DFT results

diamond cubic Si, F at an interstitial site paired with Sb on a lattice site, charge 0, atom: Sb with 4 Si at 2.56 to 2.71 Å, part of the defect; HSE06 ΔSCF on r²SCAN geometries (remark: such values missed their lab check, which had only other elements; one k-point can split like atoms by about 0.3 eV); Sb 3d core-level shift with respect to Sb_Si in the +1 charge state -0.69 eV